DFT results

OTi3 (P63/mmc), (10-13) facet
functional: r²SCAN
specific surface energy: 1.95 J/m^2

Zn2Ga7As9 (Imm2), (332) surface
functional: r²SCAN
specific surface energy: 0.71 J/m^2

F30Na6SrTh6 (R-3), (10-10) facet
functional: r²SCAN+rVV10
remark: perhaps lowered by a distortion
specific surface energy: 0.74 J/m^2

TiCr2 (I4/mmm), (103) surface
functional: r²SCAN
specific surface energy: 2.33 J/m^2

Ta2O5 (P63/mmc), (10-10) surface
functional: r²SCAN
specific surface energy: 0.57 J/m^2

AsB4P3 (P3m1), (10-10) facet
functional: r²SCAN+rVV10
specific surface energy: 1.65 J/m^2

Co2CuHO4 (P21/m), (001) facet, without spin polarization
functional: r²SCAN+U
specific surface energy: 0.70 J/m^2

Cu2IrO5 (C2/c), (100) facet
functional: r²SCAN
specific surface energy: 0.76 J/m^2

MgO6Sr2Te (C2/m), (110) facet
functional: r²SCAN
specific surface energy: 1.41 J/m^2

CNTa2 (I41/amd), (100) facet
functional: r²SCAN
specific surface energy: 1.43 J/m^2

SnS2 (tin(IV) sulfide) (Ibam), (110) facet
functional: r²SCAN+rVV10
specific surface energy: 0.12 J/m^2

O12SbW2Y3 (Pc), (013) facet
functional: r²SCAN
specific surface energy: 0.80 J/m^2

CaCl2 (Pa-3), (110) surface
functional: r²SCAN
specific surface energy: 0.35 J/m^2

Ca4Sn3Te7 (I4/mmm), (001) surface
functional: r²SCAN+rVV10
specific surface energy: 0.34 J/m^2

CuMnS2 (C2/m), (110) facet
functional: r²SCAN
specific surface energy: 0.39 J/m^2

Be2S24Zn23 (P1), (01-1) facet
functional: r²SCAN
specific surface energy: 0.51 J/m^2

Ni4SiY (Cmmm), (110) facet, without spin polarization
functional: r²SCAN
specific surface energy: 1.97 J/m^2

K4S2Se2Si (P21212), (111) facet
functional: r²SCAN+rVV10
specific surface energy: 0.33 J/m^2

Zn23SiS24 (Cm), (31-2) surface
functional: r²SCAN
specific surface energy: 0.60 J/m^2

LaN5TaTi3 (Pmmn), (001) facet
functional: r²SCAN
specific surface energy: 1.09 J/m^2

Cl2InTl (Amm2), (100) facet
functional: r²SCAN+rVV10
remark: perhaps lowered by a distortion
specific surface energy: 0.24 J/m^2

CaNaO4Sb (Pbcn), (100) facet
functional: r²SCAN
specific surface energy: 0.98 J/m^2

CaLa3Al6Th2O18 (P321), (10-10) surface
functional: r²SCAN+U
specific surface energy: 1.38 J/m^2

Ba3O12Si3Y2 (Ia-3d), (110) facet
functional: r²SCAN
remark: may be polar
specific surface energy: 1.64 J/m^2